* PbHfS₃ (Pnma): r2SCAN+rVV10 average electron effective mass 0.72 m_e
* rhombohedral Cr₂S₃: r2SCAN+rVV10 average electron effective mass 1.03 m_e
* Zn₂GeO₄ (P4₁22), carriers: electrons: HSE06 with spin-orbit coupling where it matters average electron effective mass 0.28 m_e
* LuHgSeI (Cmcm): r2SCAN+D4 average electron effective mass 0.72 m_e
* AuI (Cmme): r²SCAN average electron effective mass 0.53 m_e
* Lu₃InO₆ (Ia3̄): r²SCAN average electron effective mass 0.36 m_e
* ZrNbS6 (Pm): r2SCAN+D4 average electron effective mass 0.82 m_e
* GaAlTeO₆ (P312): GGA-PBE average electron effective mass 0.25 m_e